HSE run on CdSnSe2 (P4/mmm) (remark: doubtful: it includes the strain energy of another functional's geometry) finished: ΔE_mix vs. Fm-3m CdSe and Fm-3m SnSe = 17.24 meV/atom